rSCAN gives CoNiSi2Ge2 (P4mm) (1/1 superlattice) (remark: doubtful: it includes the strain energy of another functional's geometry) a formation energy of -0.2 eV per atom.
SevenNet-l3i5 (machine-learned potential) predicts that Fe4CoNiPt2 (Pmmm) (2 + 2 superlattice) has a formation energy of -0.2 eV per atom.